Within transition-state theory on HSE06-D3(BJ)//r2SCAN+rVV10, the reaction O-H* + Ta(NMe2)5 → O-Ta(NMe2)4* + HNMe2 (Ta(NMe2)5 = pentakis(dimethylamido)tantalum) at a full inhibitor layer of (dimethylamino)trimethylsilane (bound by SiMe3(NMe2) + H* → SiC3H9* + C2H7N; 2.8 per nm²), less one molecule per cell, on a-SiO$_{2}$ slab with 4.1 surface OH per nm² (1.45 nm² supercell, gas pressure 10 Pa) (remark: not checked against measurements; one patch of a glass that a learned potential made; the slab has a lower form; with estimated vibrations) is found to have an Arrhenius activation energy referenced to the adsorbed state at 250 °C of 0.78 eV, a log10(k/s⁻¹) from the adsorbed state at 250 °C of 3.8, a log10 k$_{r}$ (reverse reaction, k$_{r}$ in s⁻¹) at 250 °C of 7.2 and a log10 of the reaction probability per surface collision at 250 °C of -9.3.